First-principles data

Compound & Space group & Case & Method & Formation enthalpy [eV] \\
\hline
WPd$_{12}$In$_{3}$ & P4/mmm & neutral palladium vacancy defect (Vac$_{\mathrm{Pd}}$) (site 3 of 5), pure-element reservoirs, 32-atom supercell & GGA-PBEsol & 1.43 \\
Ga$_{3}$Al$_{5}$N$_{7}$As & Cm & neutral nitrogen vacancy defect (Vac$_{\mathrm{N}}$) (site 1 of 7), pure-element reservoirs, 32-atom supercell & r2SCAN+D4 & 5.68 \\